Simulation summary

[SCAN+rVV10] Th2NSbO in I-4m2, (100) surface, 6.0 Å film (remark: doubtful: it includes the strain energy of another functional's geometry): surface energy = 1.59 J/m2
[DFT (PBEsol)] AuAg2S2 in I4/mmm, (1 0 1) surface plane, 7.2 Å thin film: surface energy = 0.39 J/m2
[DFT (PBEsol)] Ca3Pt4Si2 in C2/m, (0 1 0) surface plane, 4.2 Å thin film: surface energy = 1.18 J/m2
[PET-MAD-S 1.6 (machine-learned potential)] Mg2BN2Br in C2/c, (0 0 1) surface plane, 12.2 Å thin film: surface energy = 0.56 J/m2
[PBEsol+D3(BJ)] SrMg2Bi2 in C2/m, (110) surface, 9.0 Å film (remark: doubtful: it includes the strain energy of another functional's geometry): surface energy = 0.73 J/m2
[r2SCAN+SOC] MgZrN2 in I4_1/amd, (1 0 1) surface plane, 12.0 Å thin film: surface energy = 1.64 J/m2
[DFT (r2SCAN)] Sc4Au2AgGa in R-3m, (11-20) surface plane, 9.5 Å thin film: surface energy = 1.21 J/m2
[hybrid DFT (HSE06)] AgSnInSe3 in Cmcm, (010) surface, 13.4 Å film: surface energy = 0.09 J/m2
[hybrid DFT (HSE06)] Pb2SeTe in P2/m, (110) surface, 11.5 Å film: surface energy = 0.33 J/m2
[HISS] Ba3In4Ge2 in C2/m, (0 1 0) surface plane, 9.5 Å thin film (remark: doubtful: it includes the strain energy of another functional's geometry): surface energy = 0.70 J/m2
[N12-SX] NaBaAgSnSe4 in I-4, (1 0 0) surface plane, 11.1 Å thin film (remark: doubtful: it includes the strain energy of another functional's geometry): surface energy = 0.20 J/m2
[vdW-DF-cx] IrPd3 in I4/mmm, (1 0 0) surface plane, 3.9 Å thin film (remark: doubtful: it includes the strain energy of another functional's geometry): surface energy = 2.36 J/m2